DFT results

HSE06 on r2SCAN geometries run on InGaZnO4 (amorphous, quench rate = 3 K/ps), O atom (bonded to 3 Ga; 3.74 Å from the defect) at interstitial H (charge -1; as a hydroxyl; nearest metals Ga at 2.4 Å, In at 2.4 Å, Zn at 2.4 Å, In at 2.7 Å and Ga at 3.4 Å) (remark: such values missed their lab check; a learned potential made the glass; metals trap two of the electrons, and in HSE06 such forms are almost never as stable as charge +1; includes a lasting rearrangement of the glass) finished: C_Q(¹⁷O) = 4.93 MHz